DFT results

Q: What does PET-OMat-S (machine-learned potential) give for the (111) surface of vacancy-ordered double perovskite Cs2SnBr6 in Fm-3m (6.2 Å film)?
A: The surface energy γ is 0.04 J m⁻².